First-principles data

Ba2NH in P-3m1 by G0W0 from r2SCAN (with r2SCAN's spin-orbit coupling added) -> computed G0W0+SOC direct band gap 2.56 eV, computed G0W0+SOC direct–fundamental gap difference 0.00 eV
tetragonal NaAgO in I4/mmm by G0W0 from r2SCAN (with r2SCAN's spin-orbit coupling added) -> computed G0W0+SOC direct band gap 3.03 eV, computed G0W0+SOC direct–fundamental gap difference 0.16 eV
orthorhombic TlCaBr2Cl in Amm2 by G0W0 from r2SCAN (with r2SCAN's spin-orbit coupling added) -> computed G0W0+SOC direct band gap 6.29 eV, computed G0W0+SOC direct–fundamental gap difference 0.21 eV
Hg2MoO4 in Cmcm by G0W0 from r2SCAN (with r2SCAN's spin-orbit coupling added) -> computed G0W0+SOC direct band gap 3.83 eV, computed G0W0+SOC direct–fundamental gap difference 0.00 eV